Simulation summary

Crystal & Symmetry & Case & lab value & Theory & Remark & net magnetic moment μ [μ_B/atom] \\
\hline
cubic SrVO3 & - & in the ferromagnetic phase & - & GGA-PBE & doubtful & 0.07 \\
monoclinic FeCoB2 & P21/m, #11 & - & - & PW91 & - & 0.25 \\
trigonal VSn2S6 & P-3m1, #164 & +2% biaxial (0001) strain at constant perpendicular cell length & - & PBE+D3(BJ) & - & 0.11 \\
MgNi2O4 & Fddd & on the lattice of MgMn2O4 & - & SCAN & - & 0.00 \\
tetragonal SbMnO3 & I4mm, #107 & - & - & DFT-LDA & - & 0.00 \\
tetragonal La2FeTiO6 & P4/mmm, #123 & P = 3 GPa & - & GGA-PBE & - & 0.33 \\
hexagonal GaVS2Se2 & P-6m2, #187 & - & - & PBE+D3(BJ) & - & 0.22 \\
IrCo7 & P-6m2 & +3% biaxial strain in the (0001) plane & - & GGA-PBE & - & 1.45 \\
orthorhombic CePtSn & Pnma, #62 & - & - & GGA-PBEsol & - & 0.08 \\
rhombohedral LiDyS2 & R-3m, #166 & - & - & DFT-LDA & - & 1.25 \\
orthorhombic Hf2CoPt3Si4 & C222, #21 & in the Hf2CoNi3Si4 lattice & - & GGA-PBE & - & 0.05 \\
trigonal La3Mn5TiO14 & P321, #150 & - & - & r²SCAN & - & 0.87 \\
H2FeO2 & - & sheet & - & GGA-PBEsol & - & 0.80 \\
cubic cobalt(II) orthosilicate & Fd-3m, #227 & - & - & AM05 & - & 0.86 \\
orthorhombic MnCoPd2 & Pmmm, #47 & - & - & AM05 & - & 1.55 \\
orthorhombic La4Mn3NiSi4 & Pmm2, #25 & - & - & PW91 & - & 0.29 \\
Ta4Co7Ge6 & Im-3m & - & - & GGA-PBE & - & 0.27 \\
InCrO3 & Pna21 & spins ferromagnetic & - & TPSS & - & 0.60 \\
rhombohedral MgFeO3 & R-3, #148 & biaxial ε∥ = +4.5%, (0001) plane & - & r2SCAN+rVV10 & - & 0.53 \\
Pd2Co3 & R-3m & +0.8% biaxial strain in the (001) plane & - & GGA-PBEsol & - & 1.19 \\
IrNi2Au & Pmmm & - & - & PW91 & doubtful & 0.22 \\
rhombohedral Mn2FeTe3 & R-3c, #167 & P = 2 GPa & - & GGA-PBE & - & 1.22 \\
HfZrCrN3 & P3m1 & on the lattice of HfZrTiN3 & - & RPBE & - & 0.39 \\
orthorhombic TiV2NbO8 & Pmmm, #47 & - & - & GGA-PBE & - & 0.23 \\
trigonal VSnS3Se & P3m1, #156 & - & - & r2SCAN+rVV10 & - & 0.18 \\
tetragonal SrPbRu2O6 & I-42m, #121 & biaxial ε∥ = +1%, (110) plane & - & GGA-PBEsol & - & 0.31 \\
layered perovskite Sr2RuO4 & I4/mmm & - & - & revPBE & - & 0.18 \\
half-Heusler IrMnSb & F-43m, #216 & biaxial ε∥ = +1.5%, (111) plane & unstrained IrMnSb (C1_b half-Heusler, F-43m): saturation moment per atom 1.27 μB & GGA-PBEsol & - & 1.01 \\
tetragonal Rb3K2Mn3O6 & I-42d, #122 & - & - & r²SCAN & - & 1.00 \\
nickel & - & - & saturation moment per atom 0.6 μB (bulk value) & DFT-LDA & - & 0.56 \\
tetragonal KNaFeF4 & I4mm, #107 & - & - & PBE0 & - & 0.00 \\
cubic lanthanum manganite & Pm-3m, #221 & P = 2 GPa & - & LDA+U & - & 0.80 \\